DFT results

## bare (-111) surface of monoclinic ZrO2, surface Zr atom (bonded to 6 O, and to N of the adsorbate; 0.9 Å below the adsorbate-free surface's top heavy atom; one of 2 alike) beside intact adsorbed Ti(NMe2)4, coverage 0.75 per nm²
r2SCAN ΔSCF on r2SCAN+rVV10 geometries results
remark: its lab check passed, but had no case like this; less sure for a transition metal in a compound
Zr 3d5/2 chemical shift referenced to the substrate's own Zr 3d5/2 line: -0.31 eV
initial-state contribution to the Zr 3d5/2 core-level shift relative to the substrate peak: -0.27 eV
Zr 3d5/2 core-level shift from the substrate line (final-state part only): -0.04 eV